When LaZnGa3 (space group #119) is calculated with r2SCAN meta-GGA, the ΔEf is -0.6 eV/atom.